Simulation summary

Cu₈Ru (space group I4/mmm, no. 139) / rMS-RPBEl / formation energy from the elements: 0.14 eV per atom
Hf4AuHgC2 (space group P-6m2) / MACE-MPA-0 (machine-learned potential) / formation energy from the elements: -0.72 eV per atom
Ag4Ir5 (space group I4/mmm) / DFT-LDA (remark: doubtful: it includes the strain energy of another functional's geometry) / formation energy from the elements: 0.13 eV per atom
W3Si5C8 (space group P3m1) / HSE06 hybrid DFT (remark: doubtful: it includes the strain energy of another functional's geometry) / formation energy from the elements: 0.21 eV per atom
Ba₃RuFe₂O₉ (space group P-3m1, no. 164) / DFT (PBEsol) / formation energy from the elements: -1.98 eV per atom
Ba₄In₄AsP₃ (space group Pm, no. 6) / SG4 (remark: doubtful: it includes the strain energy of another functional's geometry) / formation energy from the elements: -0.76 eV per atom
Mg₅Pd₄Co (space group P4/mmm, no. 123) / TPSS (remark: doubtful: it includes the strain energy of another functional's geometry) / formation energy from the elements: -0.48 eV per atom
Cu₃Al₃SiSe₈ (space group P-4, no. 81) / HSE06 hybrid DFT / formation energy from the elements: -0.75 eV per atom
Zr3S2Se2Te2 (space group P-3m1), P-3m1 order with 17% unlike pairs / r2SCAN+D3(BJ) / formation energy from the elements: -1.49 eV per atom
TaW₄MoN₆ (space group P-6m2, no. 187) / WC (remark: doubtful: it includes the strain energy of another functional's geometry) / formation energy from the elements: -0.70 eV per atom
MgSc₃Rh₃Zn₂ (space group Amm2, no. 38) / r2SCAN meta-GGA / formation energy from the elements: -0.70 eV per atom
Zr₂Cu₃AgSi₄ (space group C222, no. 21) / DFT (PBEsol) / formation energy from the elements: -0.45 eV per atom